Computed values

transition-state theory on rev-vdW-DF2//r2SCAN+rVV10 gives the reaction C10H23Si* + H2 → C10H24Si + H* at a full inhibitor layer of (dimethylamino)dimethyl(octyl)silane (bound by SiMe2(nOct)(NMe2) + H* → SiC10H23* + C2H7N; 0.7 per nm²) on amorphous SiO2 with a methylated surface, used as a model of SiOCH, having 2.8 Si-CH3 and 1.4 OH per square nanometer (10 Pa gas pressure, 1.45 nm² cell) (remark: r2SCAN+rVV10 missed its lab check on layers' densities and losses; one patch of a glass that a learned potential made; the slab may have a lower form) a −kB d ln k_des/d(1/T) of the gaseous product at 250 °C of 0.72 eV and a log10[k_des(product) (s⁻¹)] at 250 °C of 11.5.

transition-state theory on rev-vdW-DF2//r2SCAN+rVV10 gives the reaction CH3S* + H2O → MeSH + OH* at a full inhibitor layer of methanethiol (bound by MeSH → CH3S* + ½ H2; 6.3 per nm²) on clean Ru(0001) surface (10 Pa gas pressure, 1.57 nm² cell) (remark: r2SCAN+rVV10 missed its lab check on layers' densities and losses) a −kB d ln k_des/d(1/T) of the gaseous product at 250 °C of 0.93 eV and a log10[k_des(product) (s⁻¹)] at 250 °C of 8.4.

transition-state theory on rev-vdW-DF2//r2SCAN+rVV10 gives the reaction [C6H6N]* + SiH(NMe2)3 → NMe2* + [C6H6N]SiH(NMe2)2 (SiH(NMe2)3 = tris(dimethylamino)silane) at a full inhibitor layer of aniline (bound by aniline → C6H6N* + ½ H2; 5.4 per nm²) on clean Cu(111) surface (10 Pa gas pressure, 1.48 nm² cell) (remark: not checked against measurements; a surface atom is drawn up, over an unknown barrier; with estimated vibrations) a −kB d ln k_des/d(1/T) of the gaseous product at 250 °C of 0.63 eV and a log10[k_des(product) (s⁻¹)] at 250 °C of 12.3.

transition-state theory on optB88-vdW//r2SCAN+rVV10 gives the reaction C4H9S* + H2 → BuSH + H* at a full inhibitor layer of butanethiol (bound by BuSH → C4H9S* + ½ H2; 6.1 per nm²) on bare Co(0001) (1.47 nm² cell, gas at 10 Pa) (remark: r2SCAN+rVV10 missed its lab check on layers' densities and losses) a −kB d ln k_des/d(1/T) of the gaseous product at 250 °C of 1.20 eV and a log10[k_des(product) (s⁻¹)] at 250 °C of 7.2.

transition-state theory on rev-vdW-DF2//r2SCAN+rVV10 predicts that the reaction O-H* + HfCl4 → O-HfCl3* + HCl at a full inhibitor layer of pivalic acid (bound by tBuCOOH + OH* → C5H9O2* + H2O; 3.3 per nm²) on amorphous HfO2 with 6.7 OH per nm² (1.19 nm² cell, gas at 10 Pa) (remark: not checked against measurements; one patch of a glass that a learned potential made; the inhibitors move aside, over an unknown barrier; with estimated vibrations) has a −kB d ln k_des/d(1/T) of the gaseous product at 250 °C of 0.58 eV and a log10[k_des(product) (s⁻¹)] at 250 °C of 8.7.

transition-state theory on r2SCAN+rVV10 predicts that the reaction Ru(dmpd)* + H2 → RuH* + Hdmpd on a-Ta2O5:OH (4.7 per nm²) with O-Ru(dmpd)* from the O-H* + Ru(dmpd)2 → O-Ru(dmpd)* + Hdmpd step (10 Pa gas pressure, 1.27 nm² cell) (remark: not checked against measurements; one patch of a glass that a learned potential made; the precursor's own reaction is doubtful; the reference surface relaxed to a lower form; the slab has a lower form) has a −kB d ln k_des/d(1/T) of the gaseous product at 250 °C of 3.21 eV, a log10 of the prefactor of desorption of the gaseous product in s⁻¹ at 250 °C of 20.2 and a log10[k_des(product) (s⁻¹)] at 250 °C of -10.7.

transition-state theory on r2SCAN+rVV10 gives the reaction MoCl3(μ-O)* + H2 → MoHCl2(μ-O)* + HCl on Si(100)-(2×1), with one H on each dimer atom, carrying the product of MoOCl4 → MoOCl3* + Cl* (opening one of the surface's Si-Si bonds) (10 Pa gas pressure, 1.18 nm² cell) (remark: not checked against measurements; other bonds change too; the precursor's own reaction is doubtful) a −kB d ln k_des/d(1/T) of the gaseous product at 250 °C of 0.25 eV, a log10 of the prefactor of desorption of the gaseous product in s⁻¹ at 250 °C of 14.6 and a log10[k_des(product) (s⁻¹)] at 250 °C of 12.2.

transition-state theory on optB88-vdW//r2SCAN+rVV10 gives the reaction Ru(cymene)(chd) → C16H21Ru* + H* (by C-H scission, and then H2O leaves to the gas, taking the surface's OH with it; Ru(cymene)(chd) = (1,3-cyclohexadiene)(p-cymene)ruthenium) on native oxide of Co metal (wurtzite CoO(0001) model, 5.7 bridging OH groups per nm²) (10 Pa gas pressure, 1.40 nm² cell) (remark: not checked against measurements; this method nearly closes the oxide's gap; with estimated vibrations) a −kB d ln k_des/d(1/T) of the gaseous product at 250 °C of 0.86 eV and a log10[k_des(product) (s⁻¹)] at 250 °C of 9.3.

transition-state theory on HSE06-D3(BJ)//r2SCAN+rVV10 predicts that the reaction N-H* + Co(iPr-amd)2 → N-Co(iPr-amd)* + HiPr-amd (Co(iPr-amd)2 = bis(N,N'-diisopropylacetamidinato)cobalt) on amorphous Si3N4 film surface with NH2 and NH site densities of 4.3 and 4.3 nm⁻², respectively (10 Pa gas pressure, 2.33 nm² cell) (remark: not checked against measurements; its edge-sharing tetrahedra may be unusually reactive; one patch of a glass that a learned potential made; the slab has a lower form) has a −kB d ln k_des/d(1/T) of the gaseous product at 250 °C of 0.89 eV and a log10[k_des(product) (s⁻¹)] at 250 °C of 10.8.

transition-state theory on r2SCAN+rVV10 gives the reaction C4H4N* + H2 → pyrrole + H* at a full inhibitor layer of pyrrole (bound by pyrrole → C4H4N* + ½ H2; 4.7 per nm²) on clean W(110) surface (10 Pa gas pressure, 1.48 nm² cell) (remark: this method missed its lab check on layers' densities and losses) a −kB d ln k_des/d(1/T) of the gaseous product at 250 °C of 1.52 eV, a log10 of the prefactor of desorption of the gaseous product in s⁻¹ at 250 °C of 19.0 and a log10[k_des(product) (s⁻¹)] at 250 °C of 4.3.

transition-state theory on r2SCAN+rVV10 gives the reaction C8H20NSi* + H2 → SiMe2(nBu)(NMe2) + H* at a full inhibitor layer of butyl(dimethylamino)dimethylsilane (bound by SiMe2(nBu)(NMe2) → SiC8H20N* + ½ H2; 2.0 per nm²) on bare Mo(110) (1.54 nm² cell, gas at 10 Pa) (remark: this method missed its lab check on layers' densities and losses) a −kB d ln k_des/d(1/T) of the gaseous product at 250 °C of 1.11 eV, a log10 of the prefactor of desorption of the gaseous product in s⁻¹ at 250 °C of 19.7 and a log10[k_des(product) (s⁻¹)] at 250 °C of 8.9.

transition-state theory on rev-vdW-DF2//r2SCAN+rVV10 predicts that the reaction O-H* + Hf(MeCp)2Me(OMe) → O-Hf(MeCp)2(OMe)* + CH4 (Hf(MeCp)2Me(OMe) = methoxo(methyl)bis(methylcyclopentadienyl)hafnium) on TiN(111) + 1 ML O (next-layer N sites) + 1/3 ML H (on O) (10 Pa gas pressure, 1.62 nm² cell) (remark: not checked against measurements) has a −kB d ln k_des/d(1/T) of the gaseous product at 250 °C of 0.10 eV and a log10[k_des(product) (s⁻¹)] at 250 °C of 12.1.